First-principles data

Zr24W7MoN48 (Cm); DFT-HSE06; theoretical band gap: 2.58 eV
Hg3O2Cl2 (P21/c); DD-r²SCANH with spin-orbit coupling; theoretical band gap: 1.67 eV
CdBe2Se3 (Cmc21); DFT-r2SCAN; theoretical band gap: 2.95 eV
TiNbSbO6 (P-1); DFT-HSE06; theoretical band gap: 3.46 eV
BaNpO4(OH)·H2O (P-1); r²SCAN+rVV10; theoretical band gap: 1.62 eV
Mg6CdZnO8 (P4/mmm); DFT-HSE06; theoretical band gap: 2.96 eV
Al8BiAs7 (aluminum bismuth arsenide) (F-43m); DD-r²SCANH with spin-orbit coupling; theoretical band gap: 1.21 eV
neighborite (sodium magnesium trifluoride); DFT-HSE06; theoretical band gap: 9.41 eV
cadmium silicon diphosphide chalcopyrite; G0W0 with spin-orbit coupling; theoretical band gap: 2.12 eV [expt.: band gap = 2.2 eV]
Sc3SbSe2 (C2/c); DFT-r2SCAN; theoretical band gap: 0.00 eV
BaTe2O6 (Cmcm); G0W0 with spin-orbit coupling; theoretical band gap: 4.00 eV
HgZn2Te2Se (Cmc2_1); an optimally tuned hybrid with spin-orbit coupling; theoretical band gap: 1.51 eV
Lu2MnS4 (lutetium manganese sulfide) (Fd-3m); DFT-HSE06; theoretical band gap: 2.65 eV
Cu8Zn16GaAl7S32 (I-42m); B3LYP; theoretical band gap: 3.05 eV
Ra2Ta2O7 (radium tantalum oxide) (Cmcm); DFT-HSE06; theoretical band gap: 4.52 eV
intermetallic GdNiGa5 (P4/mmm); DFT-r2SCAN; theoretical band gap: 0.00 eV
Cu2CdSnSe2S2 (C2); DFT-HSE06; theoretical band gap: 0.86 eV
Ra8HfTi7O24 (radium hafnium titanium oxide) (I4mm); DFT-r2SCAN; theoretical band gap: 2.20 eV
intermetallic Co4In13 (C2/m); DFT-r2SCAN; theoretical band gap: 0.00 eV
CrSn3Ge8Te12 (Cm); DFT-HSE06; theoretical band gap: 0.00 eV
Ca(VO)2(PO4)2 (Fdd2); DFT-HSE06; theoretical band gap: 3.40 eV
TlCrO3 (Pnma); r²SCAN+U; theoretical band gap: 0.49 eV
Ca2PtN2 (calcium platinum nitride) (I4/mmm); DFT-HSE06; theoretical band gap: 1.01 eV
intermetallic V5Co (Cmmm); DFT-r2SCAN; theoretical band gap: 0.00 eV
ordered RbSe0.5S0.5 (Cmcm); DFT-HSE06; theoretical band gap: 2.04 eV
Zn16Si16As15P16N (C2), spin polarisation off; r²SCANh; theoretical band gap: 1.87 eV
Sr3PbNiO6 (R-3c); DFT-HSE06; theoretical band gap: 2.13 eV
BaMg12Cd3Te16 (barium magnesium cadmium telluride) (I-43m); HSEsol; theoretical band gap: 2.82 eV
PZT 60/40 (Pb5Zr3Ti2O15) (Cm); DFT-HSE06; theoretical band gap: 3.88 eV
DyMoO4Br (P-1); DFT-HSE06 (remark: 4f levels left out); theoretical band gap: 3.20 eV
Ba4HfTi3O12 (I4mm); DD-r²SCANH with spin-orbit coupling; theoretical band gap: 4.12 eV
Bi3OSe3 (P6_3/m); HSE06 with spin-orbit coupling; theoretical band gap: 0.00 eV